Computed values

crystal  space group  case  method  remark  result
the reaction CH3* → CH2* + H* on Si-terminated hexagonal MoSi2(10-11)  -  -  harmonic transition-state theory on optB88-vdW//rev-vdW-DF2  the same calculation in rev-vdW-DF2 missed its lab check on barriers  log10(kf/s⁻¹) at 200 °C 3.8; log10(kf/s⁻¹) at 300 °C 5.3; log10(kf/s⁻¹) at 400 °C 6.3; log10(k_rev/s⁻¹) at 300 °C, per site at unit coverages 5.1
second transition state in the aqueous cleavage of the Ta-N bond of TaO(OH)2-NHTaO(OH)2 (a cluster model of the oxidised surface of a nitride of Ta) by F⁻  -  3 further explicit waters, etchant at 1 mol/L, a path on which the metal first binds the new group; at this point: Ta-N breaks  ωB97M-V/SMD//B3LYP-D4  -  Ta-N WBO (bond to leaving group) 0.04; IAO atomic charge at the Ta centre 1.94 e; IAO charge on the leaving N -0.93 e
hexagonal YAuIn  P6̄2m, no. 189  r2SCAN structure  LAK  -  a-axis ρ₀λ figure of merit in the constant-mean-free-path approximation 68.4 ×10⁻¹⁶ Ω m²; ρλ along the c axis at constant λ 10.7 ×10⁻¹⁶ Ω m²; resistivity scaling figure of merit ρλ (constant-λ approximation, from orientation-averaged σ) 24.4 ×10⁻¹⁶ Ω m²
solid Cr(acac)3  -  molecular crystal, space group P21/c, 4 formula units per primitive cell  rev-vdW-DF2  -  mass per unit volume 1.452 g/cm^3; lattice repeat distance along the unique axis 7.392 angstrom
alpha-quartz SiO₂  -  O self-interstitial, net spin 1 μB at charge +1 and 0 μB at charge 0, in a metastable form at charge +1  DD-r2SCAN  such barriers missed their lab check, and real ones can be far lower  classical hole trapping barrier from configuration-coordinate potential energy curves, defect charge 0 before capture 0.11 eV; Marcus activation energy for hole capture by the defect in charge state 0 0.07 eV
orthorhombic ZrSi  Cmcm, no. 63  zirconium atoms randomly occupying silicon lattice sites, 6.2 per 100 lattice sites, or 12% of the Si sites  r2SCAN on PBEsol geometries  -  approximate Zr share of the projected DOS at the Fermi level 93 %; approximate Si share of the projected DOS at the Fermi level 7 %
a free-standing (110) film of 4 cation layers cut from tetragonal (P42/nmc) HfO2  -  indexed on a 3.6 × 3.6 × 5.2 Å cell, with 2 × (O replaced by 2 F) on each face per 26 Å² cell  PBEsol on r2SCAN+rVV10 geometries  not checked against measurements; the film left that phase as it relaxed, and what it became depends on the search  surface excess energy per unit area, averaged over the top and bottom surfaces and referenced to the crystal and free HF and H₂O at 0 K -1.520 J/m^2; energy above the monoclinic bulk (space group P21/c), with HF and H₂O referenced to the free molecules at 0 K -481.9 meV per cation; absolute value of the vacuum-level discontinuity across the film 0.00 eV
the reaction Co(tmeda)Cl2(g) + H2(g) → Co(s) + tmeda(g) + 2 HCl(g)  -  tmeda: tetramethylethylenediamine  rev-vdW-DF2  this method missed its lab check, putting depositions too far uphill  ΔE_rxn (electronic) 0.60 eV; free energy of reaction, ΔGr, at 200 °C and a partial pressure of 1 bar for each gas -0.18 eV; free energy of reaction, ΔGr, at 300 °C and a partial pressure of 1 bar for each gas -0.33 eV; free energy of reaction, ΔGr, at 400 °C and a partial pressure of 1 bar for each gas -0.47 eV